First-principles data

compound	space group	case	theory	remark	result
4H-SiC	P63mc	B on C's site next to vanadium (V, which isn't a vacancy) on Si's site, in its lowest form at each charge	DD-r2SCAN	the pair may not be bound; not checked against measurements	relaxation volume at charge -2, Fermi level at the top of the valence band 11.1 Å^3; ΔV_rel (q = -2, EF = EC) 10.1 Å^3; dE_f/dε_∥ ((001) biaxial strain, tension positive, charge state -2, EF = E_VBM) -321 meV/%; rate of change of formation energy with axial tensile strain, stress applied along [100] only, charge -2, electron chemical potential at the valence band maximum -128 meV/%
amorphous oxide with a metal composition of In:Ga:Zn = 3:2:1	-	In atom (bonded to 5 O; 3.19 Å from the defect) at interstitial H (charge -1; as a hydroxyl; nearest metals Ga at 2.3 Å, Zn at 2.6 Å, In at 2.7 Å, Ga at 2.7 Å and Ga at 3.0 Å)	r²SCAN	not checked against measurements; a learned potential made the glass; it may ionize in a larger cell; metals trap two of the electrons, and in HSE06 such forms are almost never as stable as charge +1; without the cell's charged background, about 0.2 eV higher per unit of positive charge; with the core hole its sign may differ	initial-state indium 1s core-electron binding energy minus its mean value in the film without defects 0.03 eV; ΔEB(In 1s, initial state) with respect to the same site in the defect-free cell 0.20 eV
sinoite (Si2N2O)	-	C-C pair (CN–CN), charge +2, atom: C with 1 C at 1.42 Å and 3 Si at 1.88 to 1.94 Å, part of the defect	r2SCAN ΔSCF	such values missed their lab check; less sure, as charge may have moved towards the hole	C 1s core-level shift with respect to C_N in the -1 charge state 5.35 eV; final-state component of the C 1s CLS (vs. C_N with q = -1) -0.34 eV
gas-phase dissociative electron attachment e⁻ + Co(NH2)(iPr-amd) → Co(iPr-amd) + NH2⁻	-	iPr-amd: N,N'-diisopropylacetamidinato	B2GP-PLYP-D3(BJ)//ωB97X-D3(BJ)	not checked against measurements; spin-contaminated; an electronic state is unsure	thermodynamic threshold (T = 0 K) 3.37 eV
perovskite-phase CaTiO3 with C occupying 1 of the Ti sites in 8 formula units	-	no residual stress, S.G. P1, a ≤ b ≤ c in the pseudocubic frame, single domain at 0 K under constant strain	LDA	the same calculation in r2SCAN+rVV10 missed its lab check; the cell is polar, so this may be a frozen ferroelectric's response; r2SCAN+rVV10 overestimates undoped CaTiO3's permittivity	c-axis relative permittivity between −1 and +1 MV/cm 79.5; polarization change ΔP from 0 to 1 MV/cm along the stiffer of the ±c directions 6.44 μC cm⁻²; U_stored (1 MV/cm, E ∥ c, stiffer polarity) 2.95 J/cm³; field-induced polarization at 1 MV/cm along c (softer field polarity) 7.46 μC cm⁻²; electrostatic energy density stored under a field of 1 MV/cm applied in the softer sense of the c axis 3.38 J/cm³
4-atom Ni cluster on hydroxylated monoclinic HfO2(-111), with 2.3 terminal OH and 2.3 bridging OH per nm²	-	no reaction with the surface	HSE06+D3(BJ)//r2SCAN+rVV10	the same calculation in r2SCAN+rVV10 missed its lab check	heaped or upright minus flat-lying energy difference 1.00 eV
reaction Ni(CH3CH(CH2)CH3)(tmeda)Cl* + H* → Ni(tmeda)Cl* + CH3CH(CH3)CH3* on Al-terminated NiAl(100)	-	tmeda: tetramethylethylenediamine	harmonic transition-state theory on r2SCAN+rVV10//rev-vdW-DF2	the same calculation in rev-vdW-DF2 missed its lab check on barriers; a lower path, on which other bonds change too, may exist; the barrier may be far too high, as the path may not begin at the reactant's lowest pose; only an estimate, as no saddle converged	base-10 logarithm of the per-site forward rate constant in s⁻¹ at 200 °C and unit coverages 2.3; base-10 logarithm of the per-site forward rate constant in s⁻¹ at 300 °C and unit coverages 4.2; base-10 logarithm of the per-site forward rate constant in s⁻¹ at 400 °C and unit coverages 5.6; log10 kb (s⁻¹ per site, unit coverages) at 300 °C -19.4
baddeleyite (ZrO2)	-	Be dopant on a Zr site (BeZr), charge -1, spin 1/2, about C1 symmetry, nucleus: O with 3 Zr at 2.06 to 2.12 Å, 2.86 Å from the atom with the most spin	HSE06	this charge is never the stable one	local p-channel spin population (PAW-sphere projection) 0.010 electrons
amorphous In-Ga-O with In:Ga = 1:2	-	O atom (bonded to 3 In; 3.11 Å from the defect) at an O vacancy (charge 0; the missing O was bonded to 1 In and 2 Ga; nearest metals Ga at 1.5 Å, In at 1.9 Å, Ga at 2.4 Å, In at 3.2 Å and Ga at 3.6 Å)	r²SCAN	such values missed their lab check; a learned potential made the glass	oxygen-17 quadrupolar coupling C_Q 4.09 MHz; quadrupole asymmetry parameter η 0.28
gaseous LaCp2Br⁺	-	doublet, cation of: bromobis(cyclopentadienyl)lanthanum	ωB97X-D3(BJ)	-	distance from the La centre to the nearest ligand C atom 2.698 angstrom; longest La–C distance from the central atom to a ligand 2.966 angstrom; d(La–Br) 2.730 angstrom; minimum Br–La–Cp angle 91 deg; largest Br–La–cyclopentadienyl angle 117 deg; ∠Cp–La–Cp 126 deg
one adsorbed Hf atom on an Mo(100) substrate	-	-	transition-state theory on PBEsol	the same calculation in r2SCAN+rVV10 missed its lab check on barriers; probably depends on the cell's size; the prefactor is assumed, and may be tenfold off	atomic exchange rate per path, adatom with surface atom, at 25 °C 1.8e-14 s⁻¹; atomic exchange rate per path, adatom with surface atom, at 100 °C 3.1e-09 s⁻¹; atomic exchange rate per path, adatom with surface atom, at 250 °C 0.0030 s⁻¹; atomic exchange rate per path, adatom with surface atom, at 400 °C 6.2 s⁻¹
reaction Ru(EtCp)(dmpd)* + O* → Ru(CH3C(CH2)CHC(CH2)CH2)(EtCp)* + OH* on Ru(10-15)	-	dmpd: 2,4-dimethylpentadienyl	harmonic transition-state theory on RPBE//rev-vdW-DF2	the barrier may be far too high, as the path may not begin at the reactant's lowest pose	base-10 logarithm of the per-site forward rate constant in s⁻¹ at 200 °C and unit coverages -16.0; base-10 logarithm of the per-site forward rate constant in s⁻¹ at 300 °C and unit coverages -11.2; base-10 logarithm of the per-site forward rate constant in s⁻¹ at 400 °C and unit coverages -7.8
an adatom of vanadium on free-standing monolayer 2H-WS2	-	-	rev-vdW-DF2	such values missed their lab check	(0/-1) level relative to the valence band maximum 2.23 eV; (0/-1) level's depth below the conduction band minimum -0.37 eV; ε(0/-1) − E_vac -3.70 eV
reaction MoH2Cp2* → MoH2(Cp)* + (Cp)* on Si-terminated tetragonal MoSi2(112) precovered with 4.8 CH3 per nm²	-	simulation cell of 1.65 nm² in the surface plane	harmonic transition-state theory on r2SCAN+rVV10//rev-vdW-DF2	the same calculation in rev-vdW-DF2 missed its lab check on clean surfaces' barriers; the surface itself rearranges; the layer rearranges into a higher form than its reference, and a lower one may exist; DFT didn't follow the whole path; may be too fast, as any rise to the separated fragments isn't counted	lg(k_fwd/s⁻¹) at 200 °C -16.5; lg(k_fwd/s⁻¹) at 300 °C -11.4; lg(k_fwd/s⁻¹) at 400 °C -7.8; log10(reaction probability per collision from the gas) at 300 °C, site blocking by the layer ignored -24.6
reaction Rh(C2H4)2(acac)* → Rh(CH3C(O)CHC(CH2)O)(C2H4)2* + H* on Rh(211) precovered with 5.6 CH3 per nm²	-	1.78 nm² cell, acac: acetylacetonate	RPBE//rev-vdW-DF2	the reactant is unbound in this method, so this means little	barrier height from the adsorbed reactant to the transition state 1.03 eV
amorphous oxide with a metal composition of In:Ga:Zn = 1:3:2	-	O atom (bonded to 2 Ga and 1 Zn; 3.08 Å from the defect) at an O vacancy (charge 0; the missing O was bonded to 2 In and 2 Zn; nearest metals Zn at 1.4 Å, In at 1.8 Å, Zn at 2.3 Å, In at 3.1 Å and Zn at 3.2 Å)	HSE06 on r2SCAN geometries	such values missed their lab check; a learned potential made the glass	oxygen-17 quadrupolar coupling C_Q 5.54 MHz